r²SCAN run on tetragonal CuAl2 (copper dialuminide) [I4/mcm, No. 140], substitutional-interstitial Mn-C pair (Mn on the Cu site), θ structure, 96-site cell, d = 5.69 Å, no host atom neighbouring both, C with 4 Al neighbours finished: nearest C–Al separation = 1.96 Å